First-principles data

HfN₄Nb₂Zr (C2/m, #12) by PBEsol => E_f -1.6 eV/atom
Cu₂HgSe₂SiTe₂ (Fmm2, #42) by PET-OMat-S (machine-learned potential) => E_f -0.2 eV/atom